Formula  Space group  Case  Method  Remark  Result
gaseous GaMe(OSiH3)  -  name: methyl(siloxo)gallium  ωB97M-V//ωB97X-D3(BJ)  -  proportion of Ga 4s character in the extra electron's orbital in the optimised anion structure 32 %; proportion of Ga 4p character in the extra electron's orbital in the optimised anion structure 27 %; proportion of C 2p character in the extra electron's orbital in the optimised anion structure 19 %; proportion of O 2p character in the extra electron's orbital in the optimised anion structure 6 %; contribution from outside the free atoms' occupied shells to the extra electron's orbital in the optimised anion 6 %; rms radius of the added electron's orbital at the anion equilibrium geometry 2.1 Å
ferroelectric LiTaO3  R3c  Mg on Li's site  r2SCAN  -  Bader charge of the Mg atom in charge state +1 1.76 e
low-density amorphous InGaZnO₄ (5.53 g/cm³)  -  In atom (neighbours O at 2.08, 2.09, 2.12, 2.14 and 2.19 Å; nearest metal Zn at 3.08 Å; 6.31 Å from the defect) at an O vacancy (charge +1; the missing O was bonded to 1 Ga and 2 Zn; nearest metals Ga at 1.8 Å, Zn at 1.9 Å, Zn at 2.2 Å, Zn at 3.2 Å and Zn at 3.5 Å)  r2SCAN  not checked against measurements; a learned potential made the glass; this method's Ga and In couplings were 30 to 70% too small in two measured radicals; the isotropic part lacks core polarization; this form is never the stable one in HSE06  ¹¹⁵In isotropic hyperfine coupling constant 86.5 MHz; ¹¹⁵In A-tensor principal value (smallest by absolute value) 82.7 MHz; intermediate-magnitude principal value of the ¹¹⁵In hyperfine tensor 83.4 MHz; principal ¹¹⁵In hyperfine coupling constant of greatest magnitude 93.5 MHz
SnO₂ (P42/mnm) with a substitutional cerium concentration of 1.1×10²¹ cm⁻³ (4.17% of the tin positions)  -  periodic array of neutral dopants, at the undoped r2SCAN lattice, no spin-orbit coupling  TASK on r2SCAN geometries  not checked against measurements  conduction band velocity normalized to the undoped band's at the level one electron per dopant would reach (corrected for the dopant array's band folding) 0.89; conduction-band unfolding weight at the nominal Fermi energy for one electron per impurity 78 %; site-projected CB weight on Ce (at the filling level for 1 electron/dopant) 7.4 %; percentage contribution of the replaced atom to the undoped conduction band, at the level it would fill to if each dopant gave one electron 2.3 %